Computed values

At the DFT-r2SCAN level, Hf<sub>3</sub>MgN (Cmcm, orthorhombic) shows a states at Fermi level with spin-orbit coupling of 0.52 per eV per atom and a cohesive energy with spin-orbit coupling of 5.66 eV/atom.
According to DFT-r2SCAN, Ag<sub>2</sub>PtSr<sub>8</sub> (C2/m, monoclinic) has a states at Fermi level with spin-orbit coupling of 0.73 per eV per atom.